Calculated properties

Formula, Symmetry, Functional, Remark, "Dissociation barrier of adsorbed H₂ (MLIP, on MLIP-relaxed structures) [eV]", MLIP transition-state energy for H₂ dissociation on MLIP-relaxed structures [eV]
Heusler Ni₂MnSn (110) surface, No. 225, "PET-MAD, on structures that it relaxed and DFT didn't", "on (110), next to Mn", 0.00, -0.94